Crystal, Symmetry, System, Theory, Remark, Result, measured
gallium nitride (GaN), -, two-dimensional (2D) nanosheet, HSE06@PBE, -, computed smallest direct gap 3.725 eV, -
Ti3AlN, Pm-3m, +1.5% biaxial strain in the (001) plane, WC, -, strain energy per atom 3.130 meV atom⁻¹; mean in-plane stress σ∥ (positive = tensile) 3.121 GPa, -
orthorhombic GaAlAsSb, "Pmm2, #25", -, SevenNet-0 (machine-learned potential), without LO-TO splitting, ω_max(Γ) 302 cm-1, -
trigonal CoPt2Ni2Si4, "P3m1, #156", +0.5% uniaxial strain along [0001], DFT-PBE, -, volume per atom 14 A^3/atom, -
orthorhombic InGaN2, "Pna21, #33", -, GFN1-xTB (tight binding), -, structural energy difference relative to the P-6m2 form -242.4 meV atom⁻¹, -
trigonal AuCuSn2, "P-3m1, #164", -, TPSS, doubtful: it includes the strain energy of another functional's geometry, E_f -0.1 eV atom⁻¹, -
Ga2AlP3, P3m1, -, MACE-MPA-0 (machine-learned potential), -, volume per atom 21 A^3/atom, -
monoclinic SnSi4C5, "Cm, #8", +0.5% uniaxial strain along [010], DFT-PBEsol, -, electron band mass 0.29 m₀, -
orthorhombic Fe2HfSi2, "Pbcm, #57", -1.5% biaxial strain in the (100) plane, MACE-MPA-0 (machine-learned potential), -, volume per atom 12 A^3/atom, -
fcc titanium, -, -, SevenNet-l3i5 (machine-learned potential), -, Hill shear modulus 8.15 GPa; E_VRH 23.85 GPa; second-order elastic constant C11 114.4 GPa; second-order elastic constant C12 108.9 GPa; second-order elastic constant C44 16.14 GPa, "Ti (P63/mmc): Young's modulus = 105 GPa (293 K); Ti (α (hcp), P63/mmc): shear modulus = 44 GPa (293 K)"
tetragonal ZrTa2, "I4/mmm, #139", +1.5% uniaxial strain along [001], EAM (force field), without LO-TO splitting, ω_max(Γ) 179 cm-1, -
monoclinic In2GaPAs2, "Cm, #8", -2% biaxial strain in the (001) plane, SevenNet-l3i5 (machine-learned potential), -, strain energy per atom 6.570 meV atom⁻¹; mean in-plane stress σ∥ (positive = tensile) -1.985 GPa, -